First-principles data

When octylphosphonic acid adsorbed on amorphous Si3N4 surface with 4.3 NH2 nm⁻² and 4.3 NH nm⁻² (2.33 nm² cell, gas at 10 Pa) is calculated with transition-state theory on ωB97M-V//r²SCAN+rVV10 (remark: not checked against measurements; one patch of a glass that a learned potential made; the slab has a lower form), the log10 of the equilibrium fractional coverage by the intact molecule, ignoring reactions (250 °C) is -0.5.
When tetrakis(ethylmethylamido)hafnium adsorbed on a full inhibitor layer of 3-hexyne (bound by hexyne → C6H9* + ½ H2; 2.7 per nm²) on clean Cu(111) (1.48 nm² cell, gas at 10 Pa) is calculated with transition-state theory on rev-vdW-DF2//r²SCAN+rVV10 (remark: not checked against measurements; with estimated vibrations), the log10 of the equilibrium fractional coverage by the intact molecule, ignoring reactions (250 °C) is -11.0.
We ran transition-state theory on r²SCAN+rVV10 on (cyclopentadienyl)tris(dimethylamido)hafnium adsorbed on a full inhibitor layer of butanethiol (bound by BuSH → C4H9S* + ½ H2; 5.7 per nm²) on clean Ru(0001) (1.57 nm² cell, gas at 10 Pa) (remark: not checked against measurements; with estimated vibrations) and found that its log10 of the equilibrium fractional coverage by the intact molecule, ignoring reactions (250 °C) is -9.4.
When (cyclopentadienyl)trimethoxohafnium adsorbed on a full inhibitor layer of bis(dimethylamino)dimethylsilane (bound by SiMe2(NMe2)2 → SiC4H12N* + C2H6N*; 1.3 per nm²), less one molecule per cell, on clean W(110) (1.48 nm² cell, gas at 10 Pa) is calculated with transition-state theory on rev-vdW-DF2//r²SCAN+rVV10 (remark: not checked against measurements; with estimated vibrations), the log10 of the equilibrium fractional coverage by the intact molecule, ignoring reactions (250 °C) is 0.0.
When MoO2Cl2 adsorbed on a full inhibitor layer of aniline (bound by aniline → C6H6N* + ½ H2; 2.0 per nm²), less one molecule per cell, on bare Co(0001) (1.47 nm² cell, gas at 10 Pa) is calculated with transition-state theory on r²SCAN+rVV10 (remark: not checked against measurements; with estimated vibrations), the log10 of the equilibrium fractional coverage by the intact molecule, ignoring reactions (400 °C) is 0.0.
We ran transition-state theory on rev-vdW-DF2//r²SCAN+rVV10 on SiH2I2 adsorbed on a full inhibitor layer of aniline (bound by aniline → C6H6N* + ½ H2; 4.5 per nm²) on clean TiN(100) surface (1.78 nm² cell, gas at 10 Pa) (remark: not checked against measurements; with estimated vibrations) and found that its log10 of the equilibrium fractional coverage by the intact molecule, ignoring reactions (400 °C) is -11.5.
We ran transition-state theory on r²SCAN+rVV10 on bis(acetylacetonato)dicarbonylruthenium adsorbed on Cu2O(100) with 5.6 bridging OH/nm² (model of native copper oxide) (1.43 nm² cell, gas at 10 Pa) (remark: not checked against measurements) and found that its log10 of the equilibrium fractional coverage by the intact molecule, ignoring reactions (250 °C) is -5.2.
We ran transition-state theory on rev-vdW-DF2//r²SCAN+rVV10 on tetrakis(dimethylamido)hafnium adsorbed on a full inhibitor layer of acetic acid (bound by AcOH → C2H3O2* + H*; 3.2 per nm²), less one molecule per cell, on clean C54-TiSi2(001) surface (1.57 nm² cell, gas at 10 Pa) (remark: not checked against measurements; the slab has a lower form; with estimated vibrations) and found that its log10 of the equilibrium fractional coverage by the intact molecule, ignoring reactions (250 °C) is -6.2.